DFT results

Within vdW-DF2, trigonal BiTlKH in P3m1 is found to have an incompressibility of 14 GPa.
Within PET-OMat-S (machine-learned potential), monoclinic Pd<sub>4</sub>CoFeSi<sub>10</sub> in C2/m (remark: without LO-TO splitting) is found to have a highest optical phonon frequency at Γ of 448 1/cm.
trigonal Sn<sub>3</sub>Hf<sub>2</sub>S<sub>4</sub>Se<sub>6</sub> in P3m1 ((0001) biaxial strain, ε = -0.75%) was studied in DFT-LDA (remark: doubtful: the gap is so narrow that the bands may be inverted), where its hole effective mass m<sub>h</sub>* harmonically averaged over directions equals 0.258 m₀.
Within rVV10+SOC, trigonal MnMo<sub>2</sub>S<sub>2</sub>Se<sub>4</sub> in P3m1 (remark: not the ground state) is found to have a computed electronic band gap of 0.00 eV.
Within GW (G0W0 from HSE06), Ca2Ga2O5 in Ima2 (+1% biaxial strain in the (001) plane) is found to have a computed electronic band gap of 4.62 eV.
Within TPSS, tetragonal Ga<sub>4</sub>GeSb<sub>2</sub>Se in I-42m (remark: doubtful: the gap is so narrow that the bands may be crossed or inverted) is found to have a computed lowest direct band-gap energy E<sub>dir</sub> of 0.050 eV.
TiGe in P213 was studied in MS1, where its D(E) averaged from about 0.2 eV below to about 0.2 eV above E<sub>F</sub> equals 0.896 states/eV per atom.
Within PET-MAD-S 1.6 (machine-learned potential), tetragonal AgAuPd<sub>6</sub> in P4/mmm is found to have an elastic modulus C<sub>44</sub> of 57.72 GPa, a Poisson's ratio (Hill) of 0.377, a longitudinal wave velocity of the polycrystalline aggregate of 4.033 km/s, a polycrystalline transverse sound velocity of 1.793 km/s and a Debye temperature Θ<sub>D</sub> from the average sound velocity of 241.2 K.
Within HSEsol, rhombohedral Ru<sub>3</sub>IrZr<sub>2</sub> in R-3m is found to have a computed electronic band gap of 0.00 eV.
Within WC, rhombohedral AlGdH<sub>6</sub> in R-3m is found to have a hole effective mass m<sub>h</sub>* harmonically averaged over directions of 0.312 m₀ and a maximum local spin moment of 6.919 μB.
A sheet of Nb2MoS6 was studied in MACE-MPA-0 (machine-learned potential), where its formation energy per atom equals -0.97 eV/atom.
Within SCAN, monoclinic HfSnBr<sub>6</sub> in C2/m (remark: doubtful) is found to have an electron effective mass m* of 0.65 m₀.